Calculated properties

Formula  Space group  Case  Functional  DOS within ~0.4 eV of E$_{F}$ [states/eV per atom]  Energy relative to the P$\bar{3}$1m ordering with 67% unlike pairs [meV/atom]
Sn$_{6}$CuAu$_{3}$Ni$_{2}$  P$\bar{3}$1m  P$\bar{3}$1m configuration, 33% heteroatomic pairs  GGA-PBEsol  0.387  0.241